Compound, Symmetry, System, Theory, Remark, Result
epsilon-Bi2O3, Pccn, "F_O center, Wyck. 4c, x/a = 0.25, y/b = 0.25, z/c = 0.49", DD-RSH-CAM, -, (+1/-1) transition level above the valence band 3.73 eV; (+1/-1) transition level below the conduction band 0.22 eV
Al2SbAs, I-42d, O_As center, HSE, -, (+1/-1) transition level above the valence band 0.99 eV; (+1/-1) transition level below the conduction band 0.84 eV
MgO, -, nearest-neighbor V_Mg–V_Mg pair, r²SCAN, v_Mg–v_Mg(0) can rearrange into a lower defect; the host may rearrange around v_Mg–v_Mg(0), (0/-2) transition level above the valence band 0.39 eV
MgCd2S3, Imm2, "V_S center, Wyckoff position 4d (0, 0.16, 0.24)", DD-RSH-CAM, -, (+2/0) transition level above the valence band 2.10 eV; (+2/0) transition level below the conduction band 1.41 eV
half-Heusler TmPtSb, -, Sn_Sb center, r2SCAN with HSE06 band edges, "Its formation energy is below zero at every Fermi level, so either the crystal takes up this defect in bulk, or a competing phase that would limit it isn't listed; 4f levels left out", acceptor ionization energy (0/-1) 0.01 eV; (0/-1) acceptor level below the conduction band 0.60 eV
half-Heusler NbRuSb, -, Ge_Sb center, HSE, -, acceptor ionization energy (0/-1) 0.00 eV; (0/-1) acceptor level below the conduction band 1.02 eV
BaHgSe2, Pmc21, Ba_i center, r2SCAN+rVV10 with HSE06 band edges, further charges may be stable, (+2/0) transition level above the valence band 0.92 eV; (+2/0) transition level below the conduction band 0.65 eV
Hg2Cd2ZnTe5, I-4m2, "Te vacancy, site 2c at 0 0.5 0.25", HSE, -, (+2/0) transition level above the valence band 0.59 eV; (+2/0) transition level below the conduction band 0.28 eV
CsTmZnTe3, Cmcm, Ba on Cs's site, r2SCAN+rVV10 with HSE06 band edges, 4f levels left out, (+1/-1) transition level above the valence band 1.88 eV; (+1/-1) transition level below the conduction band 0.21 eV
2H-MoS2, -, nearest-neighbor N_S–V_S pair, HSE, -, (+1/0) donor level above the valence band 0.21 eV; donor ionization energy (+1/0) 1.23 eV; acceptor ionization energy (0/-1) 0.69 eV; (0/-1) acceptor level below the conduction band 0.75 eV
AlN, -, Cd_Al center, HSE, -, (+1/0) donor level above the valence band 0.37 eV; donor ionization energy (+1/0) 5.23 eV; acceptor ionization energy (0/-1) 1.00 eV; (0/-1) acceptor level below the conduction band 4.60 eV
SrZnPF, P4/nmm, Li_Sr center, HSE, -, acceptor ionization energy (0/-1) 0.05 eV; (0/-1) acceptor level below the conduction band 1.66 eV